Hf2CN4 (P-3m1), +3% biaxial strain in (0001), no Poisson relaxation
functional: HSE
calculated band-gap energy: 3.37 eV

ordered Sn0.5Ge0.5Se (P4/mmm)
functional: r²SCAN
density: 5.841 g cm⁻³
mean nearest-neighbour distance: 2.916 angstrom
cell parameter a: 4.126 angstrom
lattice parameter c: 5.832 angstrom
⟨d⟩ from the Se site to its 6 NNs: 2.917 angstrom

TaMoCo3Al3 (Pmm2)
functional: HSE
cell volume per atom: 14.0 A^3/atom

ordered Cd0.125Zn0.875Se (P3m1)
functional: MACE-MPA-0 (machine-learned potential)
remark: without LO-TO splitting
highest optical phonon frequency at Γ: 226 1/cm

C4H8N2O2Te (P-1)
functional: r2SCAN+D4
calculated band-gap energy: 2.20 eV

strontium mononitride (C2/m)
functional: r²SCAN
cell volume per atom: 21.5 A^3/atom

AgAu4SbSn2 (Pmm2)
functional: SG4
electronic DOS in a window of about ±0.2 eV centered on the Fermi energy: 0.350 states/eV per atom

Ni2In3 (P-3m1), -2.4% uniaxial strain along [0001]
functional: HSE
electronic DOS in a window of about ±0.2 eV centered on the Fermi energy: 0.256 states/eV per atom

InNi4 (Immm)
functional: r²SCAN
E_f: 0.03 eV atom⁻¹

Yb2Sc2O (P4/mmm), at 8 GPa
functional: GGA-PBEsol
cell parameter a: 4.660 angstrom
lattice parameter c: 4.212 angstrom
density: 8.205 g cm⁻³
mean nearest-neighbour distance: 2.403 angstrom
⟨d⟩ from the Yb site to its 2 NNs: 2.330 angstrom

YSn3N4 (P63/mmc)
functional: PET-OMAD-S (machine-learned potential)
remark: without LO-TO splitting
highest optical phonon frequency at Γ: 574 1/cm

TiNb3CN3 (P3m1), biaxially strained by +0.8% in the (0001) plane
functional: r²SCAN
cell parameter a: 3.076 angstrom
lattice parameter c: 10.55 angstrom
density: 7.312 g cm⁻³
mean nearest-neighbour distance: 2.177 angstrom
smallest first-neighbour distance of titanium: 2.110 angstrom
longest Ti bond length in the first coordination shell: 2.274 angstrom

YAg (Cmcm)
functional: optB88-vdW
remark: without LO-TO splitting
highest optical phonon frequency at Γ: 143 1/cm

MgLi2SiS4 (I-42m)
functional: GGA-PBEsol
cell volume per atom: 19.7 A^3/atom

Fe2Co2Pd5Au3 (Cm)
functional: r²SCAN
net magnetic moment μ: 1.03 μB/atom

Sn3Ge3Se5Te (P4mm), +1.6% biaxial strain in (001), no Poisson relaxation
functional: SOGGA11
elastic strain energy: 6.820 meV per atom
mean in-plane normal stress in the tension-positive convention: 3.018 GPa

IrSbTe (P213), biaxially strained by +1% in the (111) plane
functional: GGA-PBEsol
calculated band-gap energy: 0.55 eV

C6H6N2O2Se (P-1)
functional: HSE06+D3(BJ)
remark: doubtful: it includes the strain energy of another functional's geometry
E_f: -0.14 eV atom⁻¹

RaSr2RhO5 (Immm), in the BaSr2RhO5 lattice
functional: r²SCAN
remark: doubtful: the average over energy may be far from the value at the Fermi level itself, and can even change the other way
electronic DOS in a window of about ±0.2 eV centered on the Fermi energy: 0.418 states/eV per atom

AgCu2Al (Pm), +1.2% uniaxial strain along [010]
functional: PET-OMAD-S (machine-learned potential)
elastic strain energy: 0.333 meV per atom
stress along the uniaxial loading direction (positive for tension): 0.655 GPa

Ga2Al2BP5 (R3m)
functional: r²SCAN
cell volume per atom: 18.7 A^3/atom

LaPd3Ni2 (P6/mmm)
functional: GGA-PBEsol
cell volume per atom: 16.3 A^3/atom

Ga3Al3N5P (Pmm2)
functional: SevenNet-0 (machine-learned potential)
frequency of the lowest Γ-point optical mode (negative values denote imaginary frequencies): 88.50 1/cm

SrHfPb2O6 (P4mm)
functional: HSE
density: 8.809 g cm⁻³
mean nearest-neighbour distance: 2.171 angstrom
cell parameter a: 4.146 angstrom
lattice parameter c: 8.516 angstrom
⟨d⟩ from the Sr site to its 12 NNs: 2.939 angstrom